compound & system & functional & remark & result \\
\hline
aqueous complexation reaction [Zn(H$_{2}$O)$_{6}$]2+ + NH$_{2}$OH = [Zn(NH$_{2}$OH)(H$_{2}$O)$_{5}$]2+ + H$_{2}$O & ligand, in any protonation state: hydroxylamine & r2SCAN-D4/SMD//B3LYP-D4 with no outer waters & the same calculation in ωB97M-V/SMD missed its lab check; the method's mean absolute error on like measurements is 8.8 log units; a structure keeps a stray imaginary mode & lg K for complex formation at 25 °C 1.4 \\
the aqueous equilibrium [Ni(H2O)6]²⁺ + CHO2⁻ ⇌ [Ni(CHO2)(H2O)5]⁺ + H2O & ligand, in any protonation state: formate & ωB97M-V/SMD//B3LYP-D4 with no outer waters & this method missed its lab check; the method's mean absolute error on like measurements is 8.1 log units & lg K for complex formation at 25 °C 7.1; Δ$_{r}$G° at 25 °C -40.6 kJ mol⁻¹ \\